atom of sodium moving across linkage 15 (Si²⁺-O-Si⁴⁺, bond angle of 142 degrees) in model A of the interface between Si(001) and SiO2
functional: r2SCAN (CP2K, on a learned potential's structure)
formation energy relative to the atom in crystalline Si: -3.01 eV